DFT results

CuAu-I ordered Ga0.5In0.5As (P-4m2), -1% biaxial strain in the (001) plane by PET-OMat-S (machine-learned potential) => E(ε) − E(0) 1.333 meV per atom, avg. in-plane stress (+ = tension) -0.813 GPa
ordered Cd0.5Hg0.5S (Cm), +1% uniaxial strain along [100], other dimensions held by Stillinger-Weber (force field) => E(ε) − E(0) 0.827 meV per atom, uniaxial stress (+ tensile, − compressive) 1.060 GPa
Sr3MgNb2O9 (P-3m1), +1% uniaxial strain along [11-20] by PBE => electron effective mass m* 0.70 m0
titanium dioxide (P6422), -2% biaxial strain in the (0001) plane by GFN1-xTB (tight binding) => electron effective mass m* 2.31 m0 [lab value: unstrained TiO2 (anatase, I41/amd): electron mass 1 m_e (single crystal)]
GeSi5 (P2/m), at 3 GPa by GFN1-xTB (tight binding) => electron effective mass m* 0.38 m0
Nb2CN (Pmmm), +2.25% uniaxial strain along [010] by WC => density of states within about 0.4 eV of the Fermi energy 0.430 states/eV per atom
Nb3V2CN4 (Amm2), +1.5% biaxial strain in the (010) plane by r2SCAN => lattice parameter along the a axis 2.833 Å, cell parameter along the b axis 2.875 Å, unit cell dimension c 25.32 Å, ρ 7.227 g/cm3, mean nearest-neighbour distance 2.177 Å, shortest Nb nearest-neighbour distance 2.195 Å
hexagonal lithium phosphide, +1% biaxial strain in the (0001) plane by r2SCAN (remark: without LO-TO splitting) => highest Γ-point phonon frequency 492 1/cm
B20 NiSi (P213), -4.5% uniaxial strain along [111], other dimensions held by PBE => E(ε) − E(0) 21.94 meV per atom, uniaxial stress (+ tensile, − compressive) -13.63 GPa
SiSn (P63mc) by PBEsol => volume 27 A^3/atom
L12 Ni3Mn by PBEsol => magnetic moment per atom 1.2 Bohr magnetons per atom [lab value: saturation moment per atom 1.02 μB (atomically ordered)]
Cu2S (Fm-3m) by PBE+D4 => Voigt–Reuss–Hill shear modulus 19.61 GPa, VRH-averaged elastic modulus E 55.58 GPa, c11 126.7 GPa, c12 104.8 GPa, c44 29.02 GPa